Computed values

1. CsSi3O6(OH) (P212121): DFT (r2SCAN) principal component of the electric field gradient at the cesium site -9.13 ×10²¹ V/m², Cs-site field-gradient asymmetry parameter 0.35, absolute value of eQV_zz/h at the cesium nucleus 0.757 MHz, highest Cs NQR frequency 0.160 MHz, principal component of the electric field gradient at the hydrogen site 1.35 ×10²¹ V/m², H-site field-gradient asymmetry parameter 0.13
2. K3Pu3SnS8 (R-3m): r²SCAN+rVV10 electronic density of states N(EF) with SO coupling 0.50 per eV per atom
3. Zr7Pd3 (No. 186): DFT (r2SCAN) imaginary part of the dielectric constant due to interband transitions at 0.5 eV 100, imaginary part of the dielectric constant due to interband transitions at 0.75 eV 73, imaginary part of the dielectric constant due to interband transitions at 1 eV 46, imaginary part of the dielectric constant due to interband transitions at 1.25 eV 40, imaginary part of the dielectric constant due to interband transitions at 1.5 eV 31, imaginary part of the dielectric constant due to interband transitions at 2 eV 21
4. BaMg2AgGe (No. 107): DFT (r2SCAN) 450 nm reflectance 54 %, 550 nm reflectance 59 %, 633 nm reflectance 52 %, 650 nm reflectance 51 %
5. LiAc2SbO6 (No. 12): DFT (r2SCAN) calculated Eg 4.7 eV
6. Y2Ag2Zn3 (No. 12): DFT (r2SCAN) imaginary part of the dielectric constant due to interband transitions at 0.5 eV 103, imaginary part of the dielectric constant due to interband transitions at 0.75 eV 72, imaginary part of the dielectric constant due to interband transitions at 1 eV 47, imaginary part of the dielectric constant due to interband transitions at 1.25 eV 30, imaginary part of the dielectric constant due to interband transitions at 1.5 eV 22, imaginary part of the dielectric constant due to interband transitions at 2 eV 12
7. PtCuZnAl (No. 216): DFT (r2SCAN) volume-normalized absorption cross section of a small nanosphere in water (400–700 nm) 29 μm²/μm³, volume-normalized absorption cross section of a small nanosphere in water (700–1350 nm) 1.1 μm²/μm³
8. MgTi3N (No. 63): DFT (r2SCAN) mean Mg Bader volume 7.6 Å3, mean Ti Bader volume 18.0 Å3, mean N Bader volume 13.8 Å3
9. Hf3Rh4Si4 (No. 71): DFT (r2SCAN) formation energy -1.0 eV/atom
10. Gd3Co2Ge3 (Cmcm): DFT (r2SCAN) plasma energy 2.37 eV, r.m.s. Fermi speed 3.69 ×10⁵ m/s, ρ0 × λ 34.3 ×10⁻¹⁶ Ω m², ωp,min 1.84 eV, ħω_p (max) 2.94 eV, ρ0λ along the best axis 23.0 ×10⁻¹⁶ Ω m²
11. Cs2OsO5 (No. 42): r²SCAN+rVV10 shifted to the HSE06 gap refractive index na at 589 nm 1.95, n (E ∥ b, λ = 589 nm) 2.18, refractive index at 589 nm for light polarized along c 1.87
12. AlTi4Se4S4 (No. 216): DFT (r2SCAN) bulk modulus K 60 GPa
13. PbBe2(PO4)2 (No. 14): DFT (r2SCAN) principal component of the electric field gradient at the lead site 9.27 ×10²¹ V/m², Pb-site field-gradient asymmetry parameter 0.80
14. Pb2MnBr6 (No. 12): r²SCAN+U+rVV10 shifted to the HSE06 gap E_onset (direct absorption, α = 1/μm) 3.91 eV, calculated energy difference ΔE (absorption onset minus band gap) 0.22 eV, E_onset (direct absorption, α = 10/μm) 4.30 eV, direct contribution to the absorption coefficient at 589 nm 0.00 per μm, photovoltaic efficiency limit of a 0.5 μm film from direct optical transitions 0.1 %
15. LaYPd4Sn2 (No. 166): DFT (r2SCAN) color coordinate L* 70, a* (CIELAB colour) 4, CIE b* 11, C* value in CIELAB color space 12
16. Ca3InAl (No. 63): DFT (r2SCAN) mean Ca Bader volume 18.1 Å3, mean In Bader volume 49.6 Å3, mean Al Bader volume 46.9 Å3
17. Na3MoBr7 (No. 8): r²SCAN+U+rVV10 magnetization M 0.0 Bohr magnetons per atom
18. HoCu4Al8 (No. 139): DFT (r2SCAN) real part of the dielectric constant at a wavelength of 633 nm -3.3, dielectric loss factor ε″ at 633 nm wavelength 34
19. C20H22AuF6N2O6Sb (No. 2): r²SCAN+rVV10 energy separation between the two highest valence bands 0.08 eV
20. Ba3LaS4 (No. 13): r²SCAN+rVV10 occupied S 3p band center relative to the Fermi level -3.93 eV
21. Ca6Mg3Ag (No. 11): DFT (r2SCAN) 4d orbital population per Ag atom (occupied states) 9.9, occupied Ag 4d band center relative to the Fermi level -4.90 eV
22. TiZn5 (No. 71): DFT (r2SCAN) shortest Zn–Zn distance 2.46 Å, Ti–Zn nearest-neighbor distance 2.78 Å
23. Tl2BaMoCl8 (P2/m): r²SCAN+U+rVV10 calculated Eg^dir 0.69 eV, calculated energy gap including spin-orbit interaction 0.48 eV
24. C6H8CaN2O8S2 (No. 2): r²SCAN+rVV10 2p orbital population per C atom (occupied states) 2.2, DOS-weighted average of E − E_VBM over occupied C 2p states -5.34 eV, 2p orbital population per O atom (occupied states) 4.9, DOS-weighted average of E − E_VBM over occupied O 2p states -3.42 eV, 2p orbital population per N atom (occupied states) 3.5, DOS-weighted average of E − E_VBM over occupied N 2p states -3.79 eV